Formula, Space group, Case, Theory, Cutoff frequency for 50% of the phonon heat transport in 100 nm grains [cm⁻¹], Cutoff frequency for 90% of the phonon heat transport in 100 nm grains [cm⁻¹]
BaTe2O6, Cmcm, at 300 K, r2SCAN, 121, 458
O₉P₃Ru, P1̄, evaluated at temperature T = 600 K, r2SCAN, 74, 334
HfN₂Sr, P4/nmm, evaluated at temperature T = 600 K, r2SCAN, 106, 544
Ba₄Fe₂I₅S₄, I4/m, evaluated at temperature T = 300 K, r²SCAN+rVV10, 44, 172
Ag₂MnNiO₄, P2/m, evaluated at temperature T = 300 K, r²SCAN+U, 129, 287
CdCu₂GeS₂Te₂, C2, evaluated at temperature T = 300 K, r2SCAN, 39, 81
AlGaO₆Te, P4₂nm, evaluated at temperature T = 600 K, r2SCAN, 123, 301
AlBiSe, P2₁/m, evaluated at temperature T = 300 K, r²SCAN+rVV10, 45, 156
CaScIrO6, P-31c, at 600 K, r2SCAN, 59, 196
RuSi₂, Cmce, evaluated at temperature T = 600 K, r2SCAN, 122, 290
AlSiTe, R3̄m, evaluated at temperature T = 600 K, r²SCAN+rVV10, 79, 187
As₄In₂Sr₃, C2/c, evaluated at temperature T = 600 K, r²SCAN+rVV10, 36, 125